crystal	space group	system	theory	remark	result	lab value
cubic CdTe(110)/rhombohedral InF3(01-12)	-	-	r2SCAN+rVV10 with HSE06 band edges	-	valence offset (film less substrate) 5.11 eV; conduction offset (film less substrate) -0.0383 eV	-
Amm2 BaTiO3(010) on F-43m CdS(110)	-	-	r2SCAN+rVV10 with HSE06 band edges	-	valence offset (film less substrate) -1.06 eV; conduction offset (film less substrate) 0.344 eV	-
Fm-3m Ca(111) on Fm-3m ThO2(111), fit 2	-	-	r2SCAN+rVV10	-	shortest distance across 2.29 Å; interface dipole 1.18 eV	-
Ga0.8125In0.1875Sb/In0.25Al0.625Ga0.125Sb on In0.125Al0.875Sb(001)	-	-	HSE06+SOC	-	electron barrier from the first layer into the second 0.690 eV; hole barrier from the first layer into the second 0.264 eV; calculated first layer's gap 0.327 eV; calculated second layer's gap 1.28 eV	-
LaGaO3/LaY0.25Al0.75O3 on LaY0.25Al0.75O3(001)	-	-	a dielectric-dependent hybrid+SOC	-	hole barrier from the first layer into the second -0.0491 eV; calculated first layer's gap 5.78 eV; calculated second layer's gap 6.39 eV	-
cubic InAs(110)/monoclinic HfSe3(001)	-	-	r2SCAN+rVV10	-	work of separation 0.236 J/m²; shortest distance across 3.41 Å; interface dipole 0.158 eV	-
Ga0.3125In0.6875As/In0.375Al0.625As0.25P0.75 on In0.5Al0.5As(001)	-	-	HSE06+SOC	-	electron barrier from the first layer into the second 0.734 eV; hole barrier from the first layer into the second 0.514 eV; calculated first layer's gap 0.479 eV; calculated second layer's gap 1.73 eV	-
cubic HoTl(111)/hexagonal Ru(0001)	-	-	r2SCAN+rVV10	-	work of separation 3.11 J/m²; shortest distance across 2.78 Å; contact potential -1.03 eV	-
β-Al0.5In0.5GaO3/β-AlIn0.5Ga0.5O3 on β-Al0.25In0.25Ga1.5O3(−201)	-	-	a dielectric-dependent hybrid+SOC	-	electron barrier from the first layer into the second 0.194 eV; calculated first layer's gap 4.75 eV; calculated second layer's gap 5.14 eV	-
FeB-type ZrGe(110)/tetragonal MgSiAs2(110)	-	-	r2SCAN+rVV10	-	shortest distance across 2.44 Å; interface dipole -0.686 eV	-
Ti3Sn	Pm-3m	partner: sapphire(0001), face: (1 1 0)	a learned potential, on a structure that it relaxed and DFT didn't	-	work of adhesion to sapphire(0001) by a learned potential, on a structure that it relaxed and DFT didn't 2.37 J/m²; wetting ratio with sapphire(0001) by a learned potential, on a structure that it relaxed and DFT didn't 0.56	-
Ge(110) contacted by TaN	-	-	r2SCAN with HSE06 band edges	this method failed a lab check: a barrier's change between two nitrides or other such compounds on Si or Ge	electron barrier 0.745 eV; hole barrier -0.0921 eV	TaN on Ge: Schottky barrier for electrons = 0.22 eV (n-type, sputtered nitride with 54.2% N)
β-In0.5Al0.5GaO3/β-Ga2O3 on β-In0.5Al0.5GaO3(001)	-	-	a dielectric-dependent hybrid+SOC	-	electron barrier from the first layer into the second -0.0885 eV; calculated first layer's gap 4.66 eV; calculated second layer's gap 4.70 eV	-
R3m GeTe(11-20) on P42/nmc ZrO2(100), fit 2	-	-	r2SCAN+rVV10	-	work of separation 0.692 J/m²; shortest distance across 1.89 Å; interface dipole 1.48 eV	-
tetragonal BaTiO3(110)/cubic BaSnO3(110), coincidence cell 2	-	-	r2SCAN+rVV10	-	work of separation 3.05 J/m²; shortest distance across 1.95 Å; interface dipole -0.451 eV	-
stack with a mixed oxide of molybdenum (50%) and vanadium (50%) between amorphous SiO2 and amorphous HfO2	-	-	r²SCAN	a learned potential made the glass	energy per cation from its crystalline oxide -0.194 eV	-